Computed values

| Crystal | Space group | Method | Remark | Formation energy [eV/atom] |
|---|---|---|---|---|
| AgCuPd2La2Ca2 | No. 8 | AM05 | doubtful: it includes the strain energy of another functional's geometry | -0.43 |
| Zn5MgSTe3Se2 | No. 6 | r2SCAN | - | -0.78 |
| HfTiSSe3 | C2/m | SOGGA | doubtful: it includes the strain energy of another functional's geometry | -1.24 |
| PbSr5Te6 | No. 162 | PBEsol | - | -1.44 |
| HfZn2SiO6 | No. 146 | PBEsol | - | -2.47 |
| BiSnSc4N2 | No. 187 | LDA | doubtful: it includes the strain energy of another functional's geometry | -1.53 |
| AlSc3Cu4Sr4N4 | No. 107 | PBEsol | - | -0.50 |
| MoW2Nb | No. 71 | r2SCAN | - | -0.08 |
| SnCs2Cl6 | No. 164 | vdW-DF2 | doubtful: it includes the strain energy of another functional's geometry | -1.70 |
| Ga2ZnCu2Se5 | No. 8 | AM05 | doubtful: it includes the strain energy of another functional's geometry | -0.43 |
| LaHfAu2Ga2 | P-6m2 | PBEsol | - | -0.70 |
| Al4AgCu3Pt2Rh2Ti4 | No. 121 | PET-OMat-S (machine-learned potential) | - | -0.64 |